DFT results

Calculations on the (11-20) surface of LaZrNi2Ge2 (P-3m1) (6.3 Å film) with rev-vdW-DF2 (remark: doubtful: it includes the strain energy of another functional's geometry) yield a surface energy of 1.78 J/m2. With r2SCAN, we obtain for a (11-20)-oriented surface of IrMn2N (P-6m2) (11.9 Å thick) (remark: doubtful: the cells may be in different spin or electronic states, so their differences needn't come from the stated change) a surface energy of 0.58 J/m2. Calculations on a (10-10)-oriented surface of MoPd5 (P-62m) (12.4 Å thick) with N12 (remark: doubtful: it includes the strain energy of another functional's geometry) yield a surface energy of 1.86 J/m2. With LDA, we obtain for the (11-20) surface of BaNbRhO6 (P312) (7.9 Å film) (remark: doubtful: it includes the strain energy of another functional's geometry) a surface energy of 0.85 J/m2. Calculations on a (010)-oriented surface of BaCuSe3Y (P2_1/m) (6.1 Å thick) with HSE06 yield a surface energy of 0.73 J/m2. Calculations on a (010)-oriented surface of Ni4Pt3 (Immm) (5.4 Å thick) with PBEsol yield a surface energy of 2.45 J/m2. Calculations on a (100)-oriented surface of CdC4N2H4Cl2 (C2/m) (11.5 Å thick) with PET-OMat-S (machine-learned potential) yield a surface energy of 0.05 J/m2. With r2SCAN+D3(BJ), we obtain for a (11-20)-oriented surface of HgS2SeZn2 (R3m) (3.9 Å thick) a surface energy of 0.35 J/m2. Calculations on a (010)-oriented surface of artroeite (AlF3H2O2Pb) (11.6 Å thick) with HSE06 yield a surface energy of 0.46 J/m2. Calculations on a (001)-oriented surface of Hf4N4Nb (I4/m) (4.5 Å thick) with r2SCAN+rVV10 (remark: doubtful: it includes the strain energy of another functional's geometry) yield a surface energy of 2.11 J/m2. Calculations on the (110) surface of Ru2CoNi2Al5 (P4/mmm) (8.3 Å film) with SevenNet-l3i5 (machine-learned potential) yield a surface energy of 1.88 J/m2. With MACE-MPA-0 (machine-learned potential), we obtain for a (110)-oriented surface of Cr2VW (Fm-3m) (8.3 Å thick) a surface energy of 2.95 J/m2. Calculations on a (110)-oriented surface of HfS3SeSn (Imm2) (5.2 Å thick) with LDA (remark: doubtful: it includes the strain energy of another functional's geometry) yield a surface energy of 0.57 J/m2. With HSE06, we obtain for a (110)-oriented surface of CsH5K4 (C2/m) (11.5 Å thick) a surface energy of 0.28 J/m2. Calculations on the (101) surface of YB2C2 (I4/mcm) (6.4 Å film) with PET-OMAD-S (machine-learned potential) yield a surface energy of 1.86 J/m2. Calculations on a (100)-oriented surface of AsLaRh2Sb (P4/nmm) (6.6 Å thick) with MS1 (remark: doubtful: it includes the strain energy of another functional's geometry) yield a surface energy of 1.21 J/m2. With LDA, we obtain for a (11-20)-oriented surface of F6GaIn (R-3) (12.9 Å thick) (remark: doubtful: it includes the strain energy of another functional's geometry) a surface energy of 0.95 J/m2. Calculations on a (100)-oriented surface of CoNi2Pt3 (C2/m) (19.4 Å thick) with rev-vdW-DF2 (remark: doubtful: it includes the strain energy of another functional's geometry) yield a surface energy of 1.95 J/m2. Calculations on a (100)-oriented surface of O6Sr2WZn (I4/m) (8.3 Å thick) with HSE06 yield a surface energy of 1.10 J/m2. With r2SCAN, we obtain for a (101)-oriented surface of BaBi2Mg2 (I4/mmm) (4.4 Å thick) a surface energy of 0.47 J/m2. With PET-OMat-S (machine-learned potential), we obtain for a (11-20)-oriented surface of Pd3Sc2Sn2 (R3m) (6.8 Å thick) a surface energy of 1.09 J/m2. Calculations on a (001)-oriented surface of LaMgSn (I4/mmm) (8.2 Å thick) with r2SCAN yield a surface energy of 0.59 J/m2. Calculations on a (100)-oriented surface of Rh3Sn4 (C2/m) (12.5 Å thick) with r2SCAN+rVV10 (remark: doubtful: it includes the strain energy of another functional's geometry) yield a surface energy of 1.79 J/m2. With optB86b-vdW, we obtain for a (110)-oriented surface of CoHfRhSc (F-43m) (6.7 Å thick) (remark: doubtful: it includes the strain energy of another functional's geometry) a surface energy of 1.93 J/m2. With PBEsol, we obtain for the (001) surface of PbTe2 (Pnnm) (9.5 Å film) a surface energy of 0.19 J/m2. With PBEsol, we obtain for the (010) surface of SrRhBi (P21/m) (4.5 Å film) a surface energy of 0.83 J/m2. With r2SCAN+SOC, we obtain for the (010) surface of VRh5 (Cmmm) (11.2 Å film) (remark: doubtful: it includes the strain energy of another functional's geometry) a surface energy of 2.34 J/m2. Calculations on a (010)-oriented surface of MgSeTe3Zn3 (Cm) (6.4 Å thick) with LDA (remark: doubtful: it includes the strain energy of another functional's geometry) yield a surface energy of 0.44 J/m2. With r2SCAN+rVV10, we obtain for a (010)-oriented surface of Au6CrPd2 (C2/m) (7.9 Å thick) (remark: not the ground state; doubtful: it includes the strain energy of another functional's geometry) a surface energy of 1.63 J/m2. With r2SCAN, we obtain for the (010) surface of MgZnGa (C2/m) (8.5 Å film) a surface energy of 0.90 J/m2. With HSE06, we obtain for the (10-10) surface of Ti3AsSe3 (P63/m) (8.5 Å film) (remark: doubtful: it includes the strain energy of another functional's geometry) a surface energy of 0.90 J/m2. Calculations on a (11-20)-oriented surface of AlAs4BGa2 (R3m) (9.6 Å thick) with r2SCAN yield a surface energy of 0.59 J/m2.